{"compound": "amorphous 2:3:1 indium-gallium-zinc oxide", "system": "Ga atom (neighbours O at 1.78, 1.82 and 1.91 Å; nearest metal In at 3.09 Å; 1.77 Å from the defect) at an O vacancy (charge +1; the missing O was bonded to 2 In and 1 Ga; nearest metals In at 1.7 Å, Ga at 1.8 Å, In at 2.5 Å, Ga at 2.9 Å and Zn at 3.0 Å)", "method": "r²SCAN", "remark": "not checked against measurements; a learned potential made the glass; this method's Ga and In couplings were 30 to 70% too small in two measured radicals; the isotropic part lacks core polarization; this form is never the stable one in HSE06", "Fermi contact term of the ⁶⁹Ga nucleus [MHz]": 694, "⁶⁹Ga principal hyperfine coupling (smallest in magnitude) [MHz]": 642, "⁶⁹Ga hyperfine tensor eigenvalue of second-largest magnitude [MHz]": 647, "largest-magnitude principal value of the ⁶⁹Ga hyperfine tensor [MHz]": 793}
{"compound": "SiO2(101) (α-cristobalite, 4.9 single silanols/nm²)", "system": "band of the rock of CH3 bonded to N (the 3rd highest in wavenumber of 4 such; one mode per cell) at the reacting site after the step O-H* + SiMe2(NMe2)2 → O-SiMe2(NMe2)* + HNMe2, supercell cross-section 1.6 nm²", "method": "r2SCAN+rVV10", "remark": "not checked against measurements; the product may have lower forms", "IR intensity per cell with the field normal to the surface [km/mol]": 41}
{"compound": "amorphous In2O3", "system": "In atom (bonded to 7 O; 3.51 Å from the defect) at an O vacancy holding two H (charge 0; as two H on metals; the missing O was bonded to 4 In; nearest metals In at 2.1 Å, In at 2.4 Å, In at 2.7 Å, In at 2.8 Å and In at 3.5 Å)", "method": "r²SCAN", "remark": "such values missed their lab check, which had only other elements; a learned potential made the glass; includes a lasting rearrangement of the glass", "indium-115 quadrupolar coupling C_Q [MHz]": -52, "asymmetry parameter of the nuclear quadrupole interaction": 0.52}
{"compound": "pristine W(110)", "system": "tetrakis(dimethylamido)molybdenum adsorbed, simulation cell cross-section 1.13 nm²", "method": "r2SCAN+rVV10", "remark": "a lower, reacted state exists; the adsorbed molecule has a nearly broken bond", "closest Mo···W contact, Mo of the molecule to W of the surface [angstrom]": 2.62, "closest N···W contact, N of the molecule to W of the surface [angstrom]": 2.16, "maximum Mo-N bond elongation upon adsorption [%]": 22, "net Bader charge of the adsorbed molecule [e]": -1.05}